First-principles data

gas-phase reaction InMe2(tBu) → InHMe2 + Me2C=CH2 | ωB97M-V//PBE0-D3(BJ) (remark: not checked against measurements) | single-step enthalpy barrier at 298 K: 154.6 kJ mol⁻¹ | Gibbs free energy of activation at 298 K and 1 bar (one step): 164 kJ mol⁻¹ | Gibbs free energy of activation at 500 K and 1 bar (one step): 169 kJ mol⁻¹ | Gibbs free energy of activation at 700 K and 1 bar (one step): 173 kJ mol⁻¹
gaseous ScI2(OH), name: hydroxodiiodoscandium | r2SCAN-D4//ωB97X-D3(BJ) (remark: not checked against measurements; probably a little low, as the bonds to iodine come out too short) | vertical EA: 1.30 eV | E(neutral) − E(anion) at the anion's equilibrium geometry: 1.69 eV
O in place of one Rh atom 3.3 Å below the Si-terminated MnP-type RhSi(011) surface, axes b < a < c, O relaxes off the site | rev-vdW-DF2 (remark: this method missed its lab check on pure metals) | energy to replace one rhodium atom with oxygen, using gaseous H$_2$O minus H$_2$ as the source and solid rhodium as the sink: 2.40 eV
the aqueous cleavage of the Si-N bond of Si(OH)3-NHSi(OH)3 (a cluster model of silicon nitride) by water, 3 further explicit waters, in pure water, associative path | r2SCAN-D4/SMD//B3LYP-D4 (remark: this method missed its lab check) | free energy of the pre-reaction complex with respect to the isolated reactants at 25 °C: -1.8 kJ mol⁻¹ | relative Gibbs energy of TS1 (Si-O formation, 25 °C, separated reactants taken as zero): 53.6 kJ mol⁻¹ | relative Gibbs energy of intermediate 1 (adduct, 25 °C, separated reactants = 0): 48.3 kJ mol⁻¹ | relative Gibbs energy of TS2 (2 H transfers, 25 °C, separated reactants = 0): 50.7 kJ mol⁻¹ | free energy of intermediate 2 (an adduct) with respect to the isolated reactants at 25 °C: 11.2 kJ mol⁻¹ | ΔG(separated reactants → Si-N cleavage TS3) at 25 °C: 15.4 kJ mol⁻¹
Al(N(CH3)3) adsorbed on Al-terminated RuAl(100) | rev-vdW-DF2 (remark: this method missed its lab check) | formation energy (reference phases: Al(s), CH$_4$(g), NH$_3$(g), H$_2$(g)): 2.88 eV
gas-phase dissociative ionization e⁻ + MoCl4(OMe) → MoCl3(OMe)⁺ + Cl + 2 e⁻ | r2SCAN-D4//ωB97X-D3(BJ) (remark: not checked against measurements) | thermochemical reaction threshold ΔE(0 K): 10.44 eV
bare Mo(110) substrate, ordered monolayer of the amine C10H6F17N (R-NH2 → RNH2*, R = 1H,1H,2H,2H-perfluorodecyl), 2.38 × 10¹⁴ molecules/cm², 1 per cell | rev-vdW-DF2 (remark: not checked against measurements) | energy of reaction per attached molecule starting from the unfunctionalised substrate and the gas (negative if downhill): -1.89 eV | reaction energy per unit area relative to the uncoated surface and gas-phase molecules (negative = favorable): -4.5 eV/nm² | substrate workfunction (WF) before SAM deposition: 4.83 eV
homoepitaxial W adatom on W(110) under 3% biaxial compressive strain | r2SCAN+rVV10 | minimum adatom–W distance in the ground-state adsorption geometry: 2.45 angstrom | vertical distance above the outermost atom of the clean surface, at the minimum-energy site: 1.89 angstrom | Bader charge at the preferred adsorption site: -0.17 e | Hirshfeld spin moment (absolute value) of the adsorbed atom at its global-minimum adsorption site: 0.00 Bohr magnetons
(111)-oriented CoSi$_2$ with a bare surface ending in the atomic planes Si, Co, Si, Ta atom (in C8H24N4Ta; bonded to 4 N, and to Co and Si of the surface) of reacted Ta(NMe2)5 (split into C8H24N4Ta (on Co and Si) and C2H6N (on Si)), coverage 0.91 × 10¹⁴ cm⁻² | r2SCAN ΔSCF on r2SCAN+rVV10 geometries (remark: its lab check passed, but had no case like this; its calibration, in a metal, may not carry over; other products may be lower; less sure for a transition metal in a compound) | E$_B$(Ta 4f7/2) (E$_F$ = 0, calibrated to one experimental line): 24.23 eV
bare Cu(100), inhibitor layer of (dimethylamino)trimethylsilane (bound by SiMe3(NMe2) → SiC5H14N* + ½ H2), 1.01 nm² cell | optB88-vdW//r2SCAN+rVV10 (remark: r2SCAN+rVV10 missed its lab check on layers' densities and losses) | reaction energy per newly adsorbed molecule as the surface density rises from 0 to 1 molecules/nm²: -0.24 eV
surface reaction SiI$_2$N(CH$_3$)$_2$* → N(CH$_3$)$_2$* + SiI$_2$* on the Si termination of TiSi(210) indexed with b < c < a | rev-vdW-DF2 (remark: this method missed its lab check; the barrier may be too low, as DFT didn't follow the whole path) | E$_a$ from the adsorbed reactant: 1.40 eV
Ti (space group P63/mmc), N migration by the interstitial mechanism, in the fastest direction, along [001], under 1 bar each of NH3 and H2, as if the solution stayed dilute and no compound formed | RPBE + harmonic transition-state theory on rescaled r2SCAN geometries and vibrations (remark: the same calculation in r2SCAN missed its lab check on diffusivities; beyond the dilute limit, so only a formal value) | common logarithm of the permeability coefficient in atoms per metre per second at 100 °C: 32.2 | common logarithm of the permeability coefficient in atoms per metre per second at 400 °C: 28.6 | common logarithm of the permeability coefficient in atoms per metre per second at 800 °C: 27.1
polar orthorhombic (Pca21) ZrO$_2$ with La on 3.12% of the cation sites and Cl on 1.56% of the anion sites, unstressed, disorder represented by a single Zr$_{31}$LaO$_{63}$Cl quasirandom cell | GGA-PBEsol (remark: not checked against measurements) | ⟨ε$_∞$⟩: 5.54
gas-phase dissociative ionization e⁻ + SiCl2(NMe2)2 → SiCl2(NMe2) + NMe2⁺ + 2 e⁻ | B2GP-PLYP-D3(BJ)//ωB97X-D3(BJ) (remark: not checked against measurements; a ground state's spin is unsure; the ion is taken intact, though it has a lower isomer) | thermochemical reaction threshold ΔE(0 K): 12.98 eV
cobalt (Co) (space group #194), uniaxial tension along [2$\bar{1}$$\bar{1}$0] superimposed on a constant hydrostatic pressure of 8 GPa, other stress components relaxed, stress and strain relative to the hydrostatic state | GGA-PBEsol | magnetic moment per 2-atom cell at 8.4% tensile strain: 3.17 Bohr magnetons | magnetic moment per 2-atom cell at 10% tensile strain: 3.19 Bohr magnetons
gas-phase reaction Ga(CF3)Cl2 → GaCl2 + CF3 | ωB97M-V//PBE0-D3(BJ) (remark: not checked against measurements) | reaction enthalpy for bond cleavage at 298 K: 280.3 kJ mol⁻¹ | reaction Gibbs energy, Δ$_r$G, at T = 298 K and p = 1 bar: 232 kJ mol⁻¹ | reaction Gibbs energy, Δ$_r$G, at T = 500 K and p = 1 bar: 198 kJ mol⁻¹ | reaction Gibbs energy, Δ$_r$G, at T = 700 K and p = 1 bar: 165 kJ mol⁻¹
gas-phase ion-pair formation e⁻ + SiH(NsBu2) → Si(NsBu2)⁺ + H⁻ + e⁻ | PBE0-D3(BJ)//ωB97X-D3(BJ) (remark: not checked against measurements) | thermochemical reaction threshold ΔE(0 K): 8.29 eV
gaseous CoH2⁻, triplet, anion of: cobalt dihydride | ωB97X-D3(BJ) | Co Hirshfeld charge: -0.44 e | Hirshfeld charge on each H atom: -0.28 e | unpaired spin population on cobalt from Hirshfeld analysis: 2.00 | unpaired spin population on each hydrogen from Hirshfeld analysis: 0.00
IGZO (InGaZnO$_4$) (space group #10), $\mathrm{V_{Zn}}$–$\mathrm{Ga_{Zn}}$ center, Ga and Zn ordered in rows, charge 0, spin 1/2, about Cs symmetry, nucleus: In with 6 O at 2.14 to 2.22 Å, 3.98 Å from the atom with the most spin | r2SCAN on HSE06 geometries (remark: this charge is never the stable one; the isotropic part lacks core polarization) | Fermi contact hyperfine parameter a of ¹¹⁵In: -16.4 MHz | ¹¹⁵In anisotropic HF coupling A$_{aniso}$ (A∥ = A$_{iso}$ + 2A_aniso): -0.18 MHz
clean Si(001)-(2×1) surface, reaction GeH4(g) → GeH3* + H* (dissociative adsorption) at neighbouring atoms of two dimers in one row (bare Si and bare Si), periodic surface cell, 2.36 nm² | RPBE//r2SCAN+rVV10 (remark: not checked against measurements; other bonds change too; the product isn't quite the equation's) | reaction energy ΔE, separated reactants → product: -1.13 eV
monoclinic hafnium oxide, $\mathrm{N_{i}}$ defect, spin-polarized, total moment 0 μB at charge state +1 and 1 μB at charge state 0, not the lowest-energy structure but a metastable one at charge state +1 | DD-r2SCAN (remark: a lower electronic state was found; one vibration describes it poorly; the host also self-traps holes; such barriers missed their lab check, and real ones can be far lower) | classical hole-capture energy barrier from the crossing of the configuration-coordinate curves, initial charge 0: 0.13 eV
hydrogen-free silicon oxycarbide glass with 9 atomic percent carbon (simulated as Si$_{42}$C$_{10}$O$_{64}$), reaction Si-O + H2 → Si-H + H-O of one molecule with one Si-O bond, for one reaction site picked to give a low-energy product, where O joining 2 Si at 125° is displaced from Si bonded to 3 O and 1 C, breaking a 1.68 Å bond | r2SCAN+rVV10 (remark: barely checked against measurements; the glass is a bond-switching model; probably about 0.2 eV too low, to judge by coupled cluster on molecules) | transition-state energy relative to the gas-phase molecule and pristine glass: 1.45 eV | reaction barrier measured from the molecule's most stable state beside the bond: 1.57 eV
gas-phase reaction Al(C2H5)3 → Al(C2H5)2(CH2) + CH3 | r2SCAN-D4//PBE0-D3(BJ) (remark: not checked against measurements) | reaction enthalpy Δ$_r$H at T = 298 K: 309.0 kJ mol⁻¹
β-Si$_3$N$_4$(0001) surface with 6.0 NH$_2$ groups and 6.0 NH groups per nm², etch step (*N)2GeF2 + HF(g) + H2O(g) → (*N)GeF3···*NH + H2O(g) (HF adding across the Ge-N back bond, with H2O as the proton's relay; once the site has reacted with 1 HF; Ge in place of the reacting Si atom; the site also has a dative bond to *NH2), supercell cross-section 1.50 nm² | rev-vdW-DF2//r2SCAN+rVV10 (remark: r2SCAN+rVV10 missed its lab check on barriers; a lower adsorbed state, with the proton already passed, may exist) | E$_a$ (from the adsorbed state): 0.71 eV
a-In–Ga–Zn–O with cation ratio In:Ga:Zn = 2:1:2, In atom (bonded to 6 O; 3.86 Å from the defect) at interstitial H (charge -1; as H on metal; nearest metals Zn at 1.8 Å, In at 1.8 Å, Zn at 3.0 Å, Ga at 3.0 Å and In at 3.0 Å) | HSE06 on r2SCAN geometries (remark: such values missed their lab check, which had only other elements; a learned potential made the glass; usually not the lowest form at this charge; includes a lasting rearrangement of the glass) | C_Q(¹¹⁵In): 195 MHz
free-standing 2H-MoS$_2$ monolayer with In at the Mo site | r2SCAN+rVV10 (remark: such values missed their lab check) | (-/2-) CTL above the VBM: 2.03 eV | (-/2-) CTL below the CBM: -0.27 eV | (-1/-2) transition level referenced to vacuum: -4.13 eV
gaseous ReO2⁻, triplet, anion of: rhenium dioxide | PBE0-D3(BJ)//ωB97X-D3(BJ) (remark: the singlet is spin-contaminated, so the true gap is probably about twice this) | singlet–triplet electronic energy gap (E$_S$ − E$_T$): 0.27 eV
4H-silicon carbide, $\mathrm{O_{i}}$–$\mathrm{O_{C}}$ center, 4H polytype, charge +2, on the C site with 4 Si at 1.88 to 1.90 Å, atom: O with 3 Si at 1.80 to 1.83 Å and 1 O at 2.24 Å, part of the defect | r²SCAN | O Bader charge q (ground state): -1.67 e
TS1 structure on the aqueous-phase pathway for Si–O scission of Si(OSiH$_3$)$_2$(OH)-OH (a molecular model of SiO$_2$) by the HF$_2$⁻ anion, 3 further explicit waters, etchant at 1 mol/L, associative path; at this point: Si-F forms | B3LYP-D4/C-PCM | Si(central)–O(leaving) bond length: 1.659 angstrom | modulus of the imaginary frequency ω$_i$: 146 1/cm | Si···F distance for the bond being formed: 2.238 angstrom | angle between the forming bond and the leaving-group bond: 79 deg
gas-phase DEA reaction SiHFI$_2$ + e⁻ → SiHI$_2$ + F⁻ | B2GP-PLYP-D3(BJ)//ωB97X-D3(BJ) (remark: not checked against measurements) | thermochemical reaction threshold ΔE(0 K): 2.88 eV
α-tin monoxide, $\mathrm{Ru_{i}}$ defect | r2SCAN+rVV10 with HSE06 band edges (remark: a lower state may be missing; a charge may not be stable; a further charge may be stable; this method missed its lab check) | maximum stable charge state, q$_{max}$: 2 e
a-In–Ga–Zn–O with cation ratio In:Ga:Zn = 1:2:1, O atom (neighbours Ga at 1.82 Å (which has 4 O), Zn at 1.89 Å (4 O), In at 2.04 Å (3 O); 3.11 Å from the defect) at an O vacancy (charge +1; the missing O was bonded to 1 In, 1 Ga and 1 Zn; nearest metals In at 1.9 Å, Zn at 2.0 Å, Ga at 2.6 Å, Ga at 3.7 Å and Ga at 3.9 Å) | HSE06 on r2SCAN geometries (remark: a learned potential made the glass; this form is never the stable one in HSE06) | local s spin magnetization inside the PAW sphere: 0.005 electrons | l = 1 projected spin population in the atom's PAW augmentation sphere: 0.054 electrons